First-principles data

Crystal	System	Functional	Remark	Specific resistance added to the clean boundary's [fΩ m²]	Specific resistance [fΩ m²]	Mean electron reflection probability (incident from the (1 -4 0) grain) [%]	Mean electron reflection probability (incident from the (-10 -2 7) grain) [%]	Landauer conductance per area [×10¹⁵ S/m²]
interstitial C at the asymmetric 48.9° Σ51 (1 -4 0)/(-10 -2 7) grain boundary in bcc Mo	site ranked 90 of 123 from the most stable by a learned potential, 0.81 solute atoms per nm²	LAK + Landauer transport	the same calculation in r2SCAN missed its lab check on pure metals' clean boundaries	0.016	1.08	56.9	54.8	0.5159